Computed values

Mn4Ni5 in I4/mmm by r2SCAN (remark: not the ground state; doubtful) -> V/N 10.4 Å³ per atom
monoclinic GeSc2Se4 in C2/m, #12 by PBEsol -> V/N 23.6 Å³ per atom